r²SCAN ΔSCF on r²SCAN+rVV10 geometries gives a C atom (in C2H8NSi; bonded to 3 H and N; one of 2 alike) of the adsorbed product of the step O-SiH(NMe2)2* → O-SiH2(NMe2)* + MeN=CH2 (earlier: SiH(NMe2)3 binds at O-H and loses NMe2 as HNMe2) on amorphous SiO$_{2}$ with 4.1 OH groups/nm² (θ = 0.69 nm⁻²) (remark: its lab check passed, but had no case like this; one small patch, and a learned potential made the glass; the surface is metastable, as it has a lower form; the product may have lower forms) a C 1s BE (vs. E$_{vac}$ of the adsorbate-free surface, one-point calibration to experiment) of 291.40 eV.